Simulation summary

- gaseous Mo(EtCp)2, name: bis(ethylcyclopentadienyl)molybdenum: G0W0@ωB97X-D3(BJ)//ωB97X-D3(BJ) (remark: not checked against measurements) ionisation energy of occupied level 19, counted from the highest, degenerate levels grouped 15.1 eV, ionisation energy of occupied level 20, counted from the highest, degenerate levels grouped 15.6 eV, ionisation energy of occupied level 21, counted from the highest, degenerate levels grouped 16.5 eV, ionisation energy of occupied level 22, counted from the highest, degenerate levels grouped 17.4 eV, ionisation energy of occupied level 23, counted from the highest, degenerate levels grouped 17.8 eV, ionisation energy of occupied level 24, counted from the highest, degenerate levels grouped 20.3 eV
- gaseous CoCp(CO)(thf), name: carbonyl(cyclopentadienyl)(tetrahydrofuran)cobalt: G0W0@ωB97X-D3(BJ)//ωB97X-D3(BJ) (remark: not checked against measurements; a ground state's spin is unsure) ionisation energy of occupied level 19, counted from the highest, degenerate levels grouped 13.4 eV, ionisation energy of occupied level 20, counted from the highest, degenerate levels grouped 13.5 eV, ionisation energy of occupied level 21, counted from the highest, degenerate levels grouped 14.7 eV, ionisation energy of occupied level 22, counted from the highest, degenerate levels grouped 14.8 eV, ionisation energy of occupied level 23, counted from the highest, degenerate levels grouped 14.8 eV, ionisation energy of occupied level 24, counted from the highest, degenerate levels grouped 15.0 eV